Computed values

## ordered In0.5Ga0.5S0.5Se0.5 [R3m]
PBE+D3(BJ) results
lowest optical phonon frequency at Γ (imaginary shown as negative): 49.71 1/cm

## NaSn2As2 [R-3m], (11-20) slab, 6.1 Å film
DFT (PBE) results
vacuum work function: 4.4 eV

## rock-salt LaAs [Fm-3m], Sn(As) center, 12.5% Sn
DFT (PBEsol) results
lattice parameter a: 6.151 Å
mean dopant-site bond length (CN = 6): 3.148 Å
change in average atomic volume: 2.043 %

## ordered Al0.6Ga0.4Sb [C2]
SevenNet-l3i5 (machine-learned potential) results
average volume per atom: 30 Å³ per atom

## Ni2TlS2, film with its surfaces parallel to the (101) planes, about 7 Å thick, with Te for the outermost S
HSE03 results
calculated band-gap energy: 0.0 eV

## NbMoN2 [P-6m2], C(N) center (next to 3 Mo and 3 Nb), 25% C
DFT (PBEsol) results
density of states N(E) averaged over approximately E_F ± 0.4 eV: 0.291 states/eV per atom

## Y2AlSi2 [C2/m], Zn(Si) center, 1 in 14
r²SCAN+SOC results
density of states N(E) averaged over approximately E_F ± 0.4 eV: 0.448 states/eV per atom

## BaZnF4 [Cmc21], (010) surface, 21.8 Å film
DFT (r2SCAN) results
surface energy per unit area: 0.3 J/m²